Relaxed structures from a DFT study of Fe on Al's site at the threading mixed (a+c) dislocation in AlN (P63mc)

They can include metastable forms and reference structures, such as a clean host or a free molecule. Learned potentials proposed many of the starting structures, and made any amorphous part.

The defect in the dipole's cell (Al335FeN336, charge -1, net moment 4 μB), relaxed in r2SCAN:
672
Lattice="18.421 -18.8895 1.8583 18.7425 18.8895 -2.6399 0 0 9.9566" pbc="T T T"
N 16.705 11.741 -1.474
N 22.889 11.658 -1.55
Al 27.498 7.226 -1.407
N 19.827 11.698 -1.43
N 15.296 14.5 -1.372
Al 25.939 9.851 -1.272
N 18.458 14.419 -1.255
N 21.548 14.377 -1.286
Al 24.44 7.207 -1.078
Al 13.498 9.947 -1.143
Al 26.082 4.576 -1.038
Al 15.112 7.206 -0.994
Al 22.874 9.872 -1.001
Al 24.458 12.52 -1.024
N 20.38 17.097 -0.983
N 17.298 17.151 -0.976
Al 18.261 7.215 -0.881
Al 21.37 7.202 -0.907
Al 16.654 9.922 -0.94
Al 19.785 9.896 -0.892
Al 15.136 12.658 -0.937
Al 16.838 4.516 -0.791
Al 19.963 4.518 -0.762
Al 23.044 4.518 -0.834
Al 18.295 12.602 -0.799
Al 21.401 12.57 -0.827
Al 34.48 0.992 -0.658
Al 24.859 1.849 -0.659
Al 27.911 2.027 -0.747
Al 31.386 1.278 -0.638
Al 18.688 1.819 -0.569
Al 21.778 1.818 -0.59
Al 16.942 15.335 -0.611
Al 20.056 15.284 -0.584
Al 29.577 -0.485 -0.495
Al 23.599 -0.879 -0.366
Al 26.672 -0.802 -0.369
N 31.948 4.763 -0.446
Al 18.89 18.011 -0.286
Al 25.466 -3.561 -0.09
Al 9.439 0.45 -0.068
Al 33.39 3.727 -0.145
N 30.383 -4.289 -0.009
N 7.096 4.414 -0.013
Al 28.655 -3.444 0.135
Al 6.547 0.776 0.053
Al 3.488 0.866 0.056
Al 27.196 -6.239 0.202
Al 13.181 -3.683 0.235
N 28.903 4.688 0.325
N 8.838 7.101 0.31
Al 5.428 3.537 0.386
N 10.376 4.27 0.487
N 27.43 7.269 0.472
N 10.409 9.918 0.47
Al 30.357 -6.122 0.558
N 8.713 -4.67 0.629
Al 8.619 3.433 0.605
N 25.892 9.889 0.613
Al 11.768 -6.376 0.704
Fe 30.585 3.909 0.658
Al 7.196 6.208 0.705
N 11.967 7.117 0.662
N 7.169 -7.277 0.788
N 26.035 4.561 0.841
N 24.411 7.214 0.809
N 13.521 9.945 0.774
N 32.636 -1.599 0.91
Al 29.017 6.41 0.879
N 15.127 7.193 0.919
N 22.848 9.89 0.891
N 24.407 12.563 0.864
Al 10.257 -9.025 0.969
Al 10.269 -3.886 0.994
N 13.68 4.411 0.971
Al 10.364 6.125 1.05
N 18.269 7.208 1.023
N 21.364 7.201 0.988
Al 27.469 9.014 1.038
N 16.664 9.923 0.967
N 19.778 9.905 1.007
N 15.156 12.667 0.973
Al 32.229 -3.408 1.098
N 27.944 1.955 1.129
N 16.856 4.495 1.117
N 19.975 4.505 1.138
N 23.041 4.506 1.058
N 18.284 12.619 1.103
N 21.369 12.596 1.069
Al 8.742 -6.42 1.199
N 5.814 -4.576 1.162
N 34.521 1.028 1.245
N 24.877 1.819 1.24
Al 11.939 8.976 1.205
N 31.489 1.303 1.259
N 12.503 1.611 1.335
N 15.61 1.762 1.322
N 18.707 1.8 1.333
N 21.796 1.8 1.311
Al 25.985 6.346 1.308
N 20.01 15.318 1.317
N 16.905 15.354 1.294
N 29.55 -0.543 1.358
Al 27.616 3.745 1.384
Al 13.557 6.259 1.425
Al 24.408 8.985 1.371
Al 13.516 11.788 1.367
N 7.791 -1.971 1.497
N 20.531 -0.91 1.544
N 23.612 -0.904 1.533
N 26.67 -0.844 1.522
Al 12.163 3.439 1.548
Al 22.931 6.304 1.549
Al 15.076 9.024 1.465
Al 22.906 11.653 1.538
N 4.719 -1.838 1.601
N 11.324 -1.328 1.637
N 14.358 -0.995 1.64
N 17.446 -0.919 1.577
Al 34.249 -0.799 1.593
Al 16.716 6.315 1.604
Al 19.841 6.311 1.64
Al 18.221 9.013 1.585
Al 21.331 8.989 1.555
Al 16.69 11.726 1.595
Al 19.824 11.687 1.649
N 18.85 18.05 1.613
N 22.324 -14.388 1.707
N 19.21 -14.339 1.715
Al 7.376 -3.752 1.725
N 22.352 -3.62 1.748
Al 15.325 3.582 1.725
Al 24.616 3.628 1.651
N 33.363 3.783 1.738
Al 15.257 14.455 1.69
N 19.251 -3.615 1.763
N 25.485 -3.595 1.818
Al 31.293 -0.515 1.768
N 9.413 0.482 1.794
Al 18.455 3.613 1.784
Al 21.553 3.609 1.762
Al 18.433 14.393 1.818
Al 21.533 14.356 1.796
Al 18.831 -17.979 1.933
N 16.168 -14.27 1.856
N 20.933 -11.686 1.869
N 24.081 -11.735 1.934
N 22.552 -9.019 1.94
N 20.944 -6.317 1.883
N 24.071 -6.321 1.928
N 16.18 -3.633 1.868
N 6.557 0.815 1.943
Al 26.504 0.995 1.887
N 17.835 -11.642 1.958
N 19.432 -8.99 1.957
N 17.848 -6.306 1.963
Al 4.383 -3.646 1.976
N 28.674 -3.477 2.036
Al 14.131 0.834 2.016
N 3.51 0.895 1.955
Al 17.204 0.897 1.999
Al 20.292 0.905 1.986
Al 23.387 0.916 1.952
Al 29.678 1.608 1.951
Al 33.053 1.99 2.005
N 16.346 -8.972 2.121
N 25.698 -9.026 2.067
N 27.222 -6.26 2.112
N 13.156 -3.756 2.102
Al 17.273 17.12 2.096
Al 20.352 17.072 2.092
Al 20.728 -15.297 2.205
N 14.766 -11.587 2.218
N 14.781 -6.337 2.182
Al 19.027 -1.803 2.218
Al 22.113 -1.801 2.198
Al 25.207 -1.761 2.214
Al 28.309 -1.614 2.212
Al 11.172 0.521 2.182
Al 17.659 -15.259 2.277
Al 15.954 -1.824 2.289
Al 9.489 -1.497 2.336
Al 6.337 -1.021 2.277
Al 3.231 -0.926 2.328
N 5.451 3.572 2.294
Al 19.368 -12.582 2.44
Al 22.472 -12.617 2.423
N 13.266 -8.962 2.436
Al 20.823 -4.507 2.387
Al 23.946 -4.496 2.415
Al 12.904 -1.967 2.398
Al 20.984 -9.903 2.511
Al 19.409 -7.2 2.526
Al 22.512 -7.21 2.503
N 30.407 -6.136 2.48
Al 17.747 -4.506 2.458
N 8.633 3.435 2.495
N 30.314 3.59 2.503
Al 16.304 -12.536 2.611
N 11.719 -11.58 2.646
Al 17.898 -9.88 2.609
Al 24.107 -9.928 2.562
Al 25.654 -7.191 2.613
N 11.715 -6.336 2.583
Al 27.125 -4.406 2.568
N 7.225 6.226 2.614
Al 16.347 -7.201 2.689
Al 14.723 -4.55 2.654
Al 8.189 1.591 2.651
Al 5.106 1.741 2.653
Al 2.023 1.801 2.65
Al 31.873 4.576 2.717
Al 27.249 -9.943 2.76
N 10.202 -8.986 2.85
N 10.144 -3.656 2.764
N 28.952 6.359 2.76
Al 14.838 -9.852 2.862
Al 28.802 -7.115 2.875
N 27.422 8.985 2.922
Al 13.284 -12.491 3.007
Al 13.297 -7.206 3.004
N 32.168 -3.446 2.975
Al 7.097 4.375 3.049
N 10.419 6.125 2.973
N 8.686 -6.358 3.078
Al 11.705 -4.551 3.1
Al 30.422 -4.292 3.074
N 11.973 8.961 3.122
N 25.925 6.315 3.197
Al 11.787 -9.85 3.25
N 27.488 3.657 3.256
N 13.585 6.243 3.336
N 24.368 8.97 3.261
N 13.544 11.792 3.285
Al 10.262 -7.246 3.445
N 12.144 3.449 3.44
Al 29.047 4.609 3.434
N 22.886 6.282 3.444
Al 8.807 7.09 3.371
N 15.093 9.02 3.376
N 22.889 11.658 3.429
N 34.221 -0.766 3.487
N 24.54 3.588 3.543
N 16.71 6.301 3.509
N 19.815 6.294 3.541
N 18.219 9.012 3.489
N 21.311 8.984 3.452
Al 10.381 9.916 3.531
N 16.704 11.742 3.504
N 19.826 11.699 3.548
N 7.278 -3.665 3.591
N 31.287 -0.551 3.641
N 15.302 3.561 3.632
Al 10.422 4.298 3.572
Al 27.486 7.234 3.567
N 15.296 14.502 3.606
Al 8.832 -4.625 3.746
N 18.418 3.587 3.688
N 21.5 3.578 3.661
Al 11.949 7.129 3.722
Al 25.936 9.855 3.707
N 18.459 14.42 3.723
N 21.548 14.377 3.692
N 18.858 -17.949 3.835
N 26.429 0.94 3.792
N 29.549 1.328 3.835
Al 13.498 9.947 3.835
Al 7.216 -7.256 3.886
N 4.318 -3.601 3.868
N 14.104 0.799 3.912
N 17.167 0.864 3.899
N 20.244 0.871 3.887
N 23.329 0.875 3.853
N 33.031 2.044 3.89
Al 26.056 4.578 3.942
Al 24.434 7.209 3.9
Al 32.631 -1.657 3.977
Al 13.657 4.454 4.032
Al 15.112 7.206 3.985
Al 16.653 9.923 4.038
Al 22.873 9.873 3.977
Al 24.456 12.521 3.955
Al 15.136 12.659 4.042
N 20.38 17.097 3.995
N 17.298 17.153 4
N 20.746 -15.269 4.109
N 18.984 -1.836 4.118
N 22.072 -1.835 4.099
N 25.168 -1.805 4.116
N 28.254 -1.693 4.111
N 11.155 0.553 4.058
Al 23.034 4.519 4.145
Al 18.26 7.215 4.098
Al 21.368 7.203 4.071
Al 19.784 9.897 4.086
N 17.662 -15.226 4.175
N 15.912 -1.862 4.185
N 9.429 -1.384 4.238
N 6.28 -0.966 4.18
N 3.18 -0.881 4.229
Al 27.893 2.019 4.216
Al 16.837 4.516 4.187
Al 19.96 4.518 4.217
Al 18.294 12.602 4.179
Al 21.4 12.571 4.151
N 19.371 -12.56 4.337
N 22.486 -12.594 4.326
Al 5.827 -4.598 4.26
N 20.793 -4.529 4.287
N 23.926 -4.52 4.323
N 12.883 -2.022 4.277
Al 34.486 0.983 4.324
Al 31.418 1.223 4.31
Al 24.855 1.847 4.314
N 20.98 -9.893 4.411
N 19.385 -7.207 4.423
N 22.503 -7.218 4.407
N 17.704 -4.533 4.352
Al 12.504 1.675 4.405
Al 15.595 1.792 4.396
Al 18.687 1.818 4.409
Al 21.776 1.818 4.387
Al 16.943 15.336 4.368
Al 20.057 15.285 4.394
N 16.295 -12.51 4.499
N 17.879 -9.87 4.502
N 24.119 -9.924 4.47
N 25.662 -7.207 4.527
N 14.661 -4.585 4.539
N 27.118 -4.446 4.484
Al 29.575 -0.49 4.466
N 8.139 1.654 4.542
N 1.982 1.843 4.55
Al 17.369 -17.039 4.558
N 16.305 -7.213 4.578
Al 7.737 -2.044 4.596
Al 20.514 -0.891 4.622
Al 23.597 -0.88 4.613
Al 26.667 -0.805 4.609
N 5.067 1.788 4.553
N 31.841 4.672 4.604
N 27.276 -9.955 4.677
N 14.799 -9.859 4.75
Al 4.687 -1.869 4.678
Al 11.292 -1.212 4.732
Al 14.344 -0.954 4.716
Al 17.43 -0.896 4.654
Al 18.891 18.01 4.694
Al 19.235 -14.372 4.797
Al 22.34 -14.417 4.781
N 28.833 -7.138 4.793
Al 19.239 -3.598 4.842
Al 22.334 -3.6 4.822
Al 33.391 3.709 4.826
Al 16.187 -14.31 4.945
N 13.237 -12.502 4.893
Al 20.943 -11.7 4.946
N 13.24 -7.232 4.888
Al 25.463 -3.563 4.888
Al 9.439 0.45 4.91
Al 17.861 -11.662 5.042
Al 24.074 -11.747 5.002
Al 19.44 -8.991 5.038
Al 22.546 -9.016 5.014
Al 17.852 -6.297 5.046
Al 20.937 -6.305 4.961
Al 24.054 -6.304 5.001
N 11.62 -4.631 4.969
N 30.38 -4.289 4.966
Al 16.179 -3.609 4.953
Al 6.547 0.776 5.032
Al 3.488 0.866 5.035
N 7.096 4.414 4.965
N 11.736 -9.871 5.132
Al 25.678 -9.023 5.134
Al 28.651 -3.449 5.108
Al 16.367 -8.981 5.21
Al 27.195 -6.24 5.18
Al 13.181 -3.683 5.214
Al 14.81 -11.638 5.312
N 10.203 -7.276 5.325
Al 14.802 -6.322 5.276
N 28.949 4.655 5.288
N 8.838 7.101 5.289
Al 5.427 3.537 5.364
N 27.433 7.256 5.447
N 10.409 9.919 5.448
Al 13.309 -8.988 5.53
Al 30.357 -6.121 5.535
N 10.376 4.27 5.465
N 8.713 -4.668 5.608
Al 8.619 3.433 5.583
Al 30.52 3.864 5.638
N 11.967 7.117 5.64
N 25.895 9.884 5.591
Al 11.778 -11.626 5.743
Al 11.767 -6.375 5.682
Al 7.196 6.208 5.683
N 7.168 -7.274 5.767
N 26.047 4.56 5.821
N 24.412 7.212 5.787
N 13.521 9.946 5.752
N 24.408 12.561 5.842
Al 10.255 -9.022 5.949
N 32.641 -1.594 5.885
N 13.68 4.411 5.95
Al 29.014 6.4 5.857
N 15.127 7.193 5.898
N 16.663 9.924 5.945
N 22.849 9.889 5.869
Al 10.269 -3.883 5.974
N 23.044 4.507 6.037
Al 10.364 6.125 6.028
N 18.269 7.208 6.001
N 21.365 7.201 5.967
Al 27.471 9.007 6.016
N 19.778 9.905 5.985
N 21.369 12.596 6.048
N 15.155 12.67 5.951
N 5.814 -4.575 6.141
Al 32.23 -3.407 6.08
N 27.939 1.951 6.096
N 16.857 4.495 6.095
N 19.975 4.505 6.117
N 18.283 12.619 6.082
Al 8.741 -6.418 6.177
N 34.503 1.029 6.229
N 31.445 1.356 6.199
N 24.876 1.821 6.215
Al 11.939 8.976 6.184
N 29.557 -0.54 6.335
N 12.504 1.61 6.314
N 15.61 1.762 6.3
N 18.707 1.8 6.312
N 21.796 1.8 6.288
Al 25.984 6.345 6.291
Al 24.408 8.984 6.35
Al 13.517 11.788 6.346
N 20.011 15.318 6.295
N 16.905 15.356 6.272
Al 27.624 3.742 6.373
Al 13.557 6.259 6.404
Al 15.076 9.024 6.444
N 17.328 -16.996 6.456
N 7.79 -1.97 6.476
N 20.531 -0.909 6.523
N 23.613 -0.902 6.512
N 26.674 -0.839 6.503
Al 12.163 3.439 6.526
Al 22.931 6.305 6.528
Al 21.331 8.989 6.534
Al 22.906 11.652 6.517
N 4.718 -1.837 6.579
N 11.323 -1.329 6.615
N 14.357 -0.996 6.619
N 17.445 -0.919 6.555
Al 34.255 -0.799 6.578
Al 24.62 3.63 6.629
Al 16.716 6.315 6.582
Al 19.841 6.311 6.619
Al 18.221 9.013 6.564
Al 16.689 11.728 6.574
Al 19.824 11.688 6.627
N 18.851 18.049 6.592
N 22.322 -14.388 6.686
N 19.205 -14.338 6.693
Al 7.376 -3.751 6.703
N 19.251 -3.615 6.741
N 22.352 -3.62 6.726
Al 31.316 -0.514 6.741
Al 15.325 3.582 6.703
Al 21.554 3.61 6.741
N 33.391 3.784 6.696
Al 15.256 14.459 6.669
N 16.147 -14.268 6.831
N 20.932 -11.686 6.847
N 16.179 -3.634 6.847
N 25.486 -3.593 6.796
N 9.413 0.482 6.772
Al 18.455 3.613 6.763
Al 18.433 14.394 6.797
Al 21.533 14.356 6.775
Al 18.832 -17.979 6.913
N 24.081 -11.735 6.912
N 17.833 -11.644 6.935
N 19.432 -8.991 6.935
N 22.552 -9.019 6.918
N 17.847 -6.308 6.941
N 20.944 -6.317 6.862
N 24.071 -6.321 6.907
N 6.557 0.816 6.922
N 3.509 0.895 6.934
Al 23.386 0.917 6.93
Al 26.49 0.999 6.874
Al 29.594 1.393 6.893
N 25.698 -9.025 7.045
Al 4.383 -3.646 6.954
N 28.674 -3.475 7.008
Al 14.131 0.833 6.995
Al 17.204 0.897 6.978
Al 20.292 0.905 6.964
Al 33.032 2.005 6.993
N 16.343 -8.978 7.099
N 27.222 -6.259 7.09
N 13.156 -3.758 7.081
Al 17.274 17.122 7.078
Al 20.353 17.071 7.071
Al 20.725 -15.296 7.183
N 14.767 -11.605 7.195
N 14.781 -6.34 7.16
Al 19.027 -1.803 7.197
Al 22.114 -1.8 7.176
Al 25.209 -1.76 7.193
Al 28.306 -1.623 7.196
Al 11.173 0.521 7.16
Al 17.651 -15.257 7.251
Al 15.954 -1.825 7.267
Al 9.487 -1.493 7.313
Al 6.337 -1.02 7.255
Al 3.231 -0.926 7.307
N 5.452 3.572 7.272
Al 19.368 -12.582 7.418
Al 22.472 -12.617 7.401
N 13.265 -8.971 7.414
Al 17.747 -4.507 7.436
Al 20.824 -4.507 7.365
Al 23.946 -4.495 7.394
Al 12.903 -1.968 7.377
N 30.412 3.697 7.412
Al 20.984 -9.903 7.489
Al 24.107 -9.928 7.54
Al 19.409 -7.2 7.505
Al 22.512 -7.21 7.481
N 30.407 -6.135 7.458
Al 27.126 -4.406 7.547
N 8.633 3.435 7.473
Al 16.31 -12.539 7.594
N 11.712 -11.59 7.617
Al 17.899 -9.881 7.587
Al 25.654 -7.191 7.592
N 11.716 -6.34 7.561
Al 14.722 -4.552 7.632
Al 8.189 1.591 7.629
Al 5.105 1.741 7.631
Al 2.022 1.801 7.628
N 7.225 6.226 7.593
Al 27.249 -9.943 7.738
Al 16.347 -7.204 7.667
N 10.144 -3.659 7.745
Al 31.961 4.619 7.698
N 28.964 6.352 7.735
Al 14.838 -9.859 7.841
N 10.203 -8.992 7.829
Al 28.803 -7.115 7.853
N 27.425 8.979 7.899
Al 13.284 -12.488 7.958
Al 13.297 -7.211 7.982
N 32.165 -3.44 7.954
Al 7.097 4.375 8.027
N 10.419 6.125 7.951
N 8.687 -6.361 8.056
Al 11.705 -4.555 8.079
Al 30.425 -4.292 8.056
N 11.974 8.961 8.101
Al 11.787 -9.859 8.231
N 27.528 3.662 8.233
N 25.932 6.312 8.177
N 24.37 8.968 8.239
N 13.585 6.243 8.314
Al 8.808 7.09 8.349
N 13.544 11.791 8.263
Al 10.262 -7.25 8.424
N 12.144 3.449 8.418
Al 29.113 4.596 8.43
N 22.89 6.281 8.423
N 15.094 9.019 8.355
N 21.312 8.983 8.43
N 34.225 -0.763 8.469
N 24.555 3.59 8.519
N 16.711 6.3 8.488
N 19.816 6.294 8.519
N 18.219 9.011 8.467
Al 10.382 9.916 8.51
N 7.279 -3.666 8.57
N 31.299 -0.517 8.609
N 15.303 3.561 8.61
N 21.505 3.579 8.639
Al 10.422 4.298 8.551
Al 8.832 -4.627 8.724
N 18.42 3.588 8.666
Al 11.949 7.129 8.701
N 18.853 -17.95 8.814
N 4.318 -3.601 8.846
N 23.332 0.878 8.832
N 26.434 0.949 8.775
N 29.528 1.304 8.768
Al 7.217 -7.259 8.864
N 14.104 0.799 8.89
N 17.167 0.864 8.877
N 20.246 0.872 8.865
N 33.022 2.056 8.874
Al 32.629 -1.636 8.966
N 11.155 0.553 9.035
Al 13.658 4.454 9.01
N 20.747 -15.269 9.086
N 17.669 -15.225 9.147
N 18.985 -1.835 9.096
N 22.073 -1.834 9.077
N 25.171 -1.803 9.093
N 28.258 -1.694 9.087
Al 5.827 -4.599 9.238
N 15.912 -1.862 9.163
N 9.429 -1.384 9.216
N 6.281 -0.967 9.158
N 3.181 -0.881 9.207
N 19.373 -12.559 9.315
N 22.487 -12.593 9.304
N 17.705 -4.532 9.33
N 20.794 -4.528 9.266
N 23.928 -4.519 9.301
N 12.884 -2.022 9.256
N 20.981 -9.893 9.389
N 24.119 -9.923 9.448
N 19.386 -7.206 9.401
N 22.504 -7.217 9.385
Al 12.505 1.675 9.384
Al 15.595 1.792 9.374
Al 17.363 -17.037 9.535
N 16.3 -12.509 9.481
N 17.882 -9.869 9.48
N 25.663 -7.206 9.505
N 14.662 -4.584 9.517
N 27.122 -4.444 9.463
N 8.139 1.653 9.52
N 1.983 1.843 9.528
N 5.067 1.788 9.531
N 16.307 -7.212 9.556
Al 7.738 -2.045 9.575
Al 17.431 -0.895 9.632
Al 20.515 -0.89 9.6
N 27.276 -9.955 9.655
N 14.804 -9.853 9.725
Al 4.687 -1.87 9.656
Al 11.292 -1.212 9.711
Al 14.344 -0.954 9.694
Al 19.239 -14.372 9.775
Al 22.341 -14.417 9.759
N 13.247 -12.479 9.821
N 28.833 -7.138 9.771
Al 19.24 -3.597 9.82
Al 22.336 -3.599 9.8
Al 16.205 -14.311 9.928
Al 20.944 -11.699 9.925
N 13.241 -7.232 9.866
Al 20.938 -6.304 9.939
N 11.622 -4.633 9.947
Al 16.179 -3.609 9.931
Al 17.865 -11.66 10.023
Al 24.075 -11.747 9.981
Al 19.442 -8.99 10.016
Al 22.546 -9.016 9.992
Al 17.853 -6.295 10.024
Al 24.055 -6.303 9.979
N 11.741 -9.875 10.112
Al 25.678 -9.023 10.112
Al 16.37 -8.978 10.188
Al 14.813 -11.63 10.289
N 10.204 -7.278 10.303
Al 14.802 -6.322 10.254
Al 13.311 -8.988 10.508
Al 11.793 -11.634 10.723
N 17.328 -16.995 11.431
